Simulation summary

platinum disulfide (PtS<sub>2</sub>) (space group P6<sub>3</sub>mc) / MVS / hole effective mass (harmonic mean over directions) 1.796 m0
C<sub>10</sub>H<sub>11</sub>NTe (space group P-1), at 4 GPa / optPBE-vdW / hole effective mass (harmonic mean over directions) 1.515 m0
Mg3Cd2HgTe6 (space group Cm), -3% uniaxial strain along [100] / vdW-DF2 / hole effective mass (harmonic mean over directions) 0.243 m0
BrF<sub>6</sub>Na (space group R-3m) / r2SCAN / hole effective mass (harmonic mean over directions) 1.579 m0
C<sub>7</sub>H<sub>5</sub>BrSe<sub>2</sub> (space group P2<sub>1</sub>) / r2SCAN+D3(BJ) / hole effective mass (harmonic mean over directions) 1.867 m0
Hf<sub>2</sub>N<sub>2</sub>Se (space group Immm) / vdW-DF3-opt1 / hole effective mass (harmonic mean over directions) 0.372 m0 / relative energy vs. the P63/mmc polymorph 71.08 meV/atom
F<sub>2</sub>NbO<sub>8</sub>Ti<sub>2</sub>V (space group Cm), on the lattice of Zr2NbVO8F2 / r2SCAN (remark: doubtful) / hole effective mass (harmonic mean over directions) 4.049 m0
silicon tetrachloride (SiCl<sub>4</sub>) (space group I-43m) / LDA / hole effective mass (harmonic mean over directions) 1.695 m0
As<sub>3</sub>Li<sub>4</sub>PSr<sub>4</sub> (space group Pm), at 1 GPa / PBEsol+D3(BJ) / hole effective mass (harmonic mean over directions) 0.296 m0
C<sub>14</sub>H<sub>8</sub>Se<sub>2</sub> (space group P2<sub>1</sub>/c) / r2SCAN+D3(BJ) / hole effective mass (harmonic mean over directions) 3.369 m0
SnPb5SeTe5 (space group Pm) / r2SCAN (remark: doubtful) / hole effective mass (harmonic mean over directions) 0.110 m0
C<sub>14</sub>H<sub>8</sub>Hg<sub>2</sub>I<sub>4</sub>S<sub>6</sub> (space group P-1), +0.75% biaxial strain in the (001) plane / rVV10 (remark: doubtful) / hole effective mass (harmonic mean over directions) 1.632 m0
InN<sub>5</sub>Sc<sub>3</sub>Y (space group Imm2) / BEEF-vdW / hole effective mass (harmonic mean over directions) 0.459 m0
AlB<sub>5</sub>N<sub>4</sub>P<sub>2</sub> (space group R3), +1% biaxial strain in the (0001) plane / PBEsol / hole effective mass (harmonic mean over directions) 0.624 m0 / E(ε) − E(0) 2.602 meV/atom / mean biaxial stress (tension positive) 4.380 GPa
Ba<sub>3</sub>O<sub>9</sub>Ti<sub>2</sub>Zr (space group Amm2) / PBEsol (remark: doubtful) / hole effective mass (harmonic mean over directions) 1.343 m0
C16H4F6P2O2 (space group P-1) / LDA (remark: doubtful) / hole effective mass (harmonic mean over directions) 2.775 m0
Cr<sub>2</sub>O<sub>8</sub>PbSr (space group I-4m2) / r2SCAN / hole effective mass (harmonic mean over directions) 1.984 m0 / G<sub>Hill</sub> 17.58 GPa / VRH-averaged elastic modulus E 48.49 GPa / elastic modulus C<sub>11</sub> 116.5 GPa / elastic modulus C<sub>12</sub> 18.94 GPa
C<sub>16</sub>H<sub>24</sub>B<sub>2</sub>P<sub>2</sub> (space group P-1), at 2 GPa / GLLB-SC / hole effective mass (harmonic mean over directions) 1.763 m0
K2CaPbBr6 (space group Fm-3m) / SCAN / hole effective mass (harmonic mean over directions) 1.114 m0 / median optical transition energy E<sub>med</sub> 7.341 eV
AgCa<sub>2</sub>LiP<sub>2</sub> (space group P-6m2) / PBEsol / hole effective mass (harmonic mean over directions) 0.137 m0 / G<sub>Hill</sub> 40.72 GPa / VRH-averaged elastic modulus E 100.2 GPa / elastic modulus C<sub>11</sub> 143.9 GPa / elastic modulus C<sub>12</sub> 52.58 GPa
CH4 (space group I-43m), at 0.5 GPa / LDA (remark: doubtful: the pseudopotential, basis or grid may have caused an error) / hole effective mass (harmonic mean over directions) 1.330 m0
AgCl<sub>6</sub>RhTl<sub>2</sub> (space group Fm-3m) / PBEsol (remark: doubtful: two programs disagree under PBEsol) / hole effective mass (harmonic mean over directions) 2.510 m0
Ca<sub>4</sub>N<sub>4</sub>Ti (space group P-1), -2% uniaxial strain along [001] / PBEsol / hole effective mass (harmonic mean over directions) 1.356 m0 / E(ε) − E(0) 1.605 meV/atom / applied uniaxial stress (σ > 0 for tension) -1.521 GPa
MoO<sub>8</sub>Ta<sub>2</sub> (space group Cmm2) / SCAN / hole effective mass (harmonic mean over directions) 2.327 m0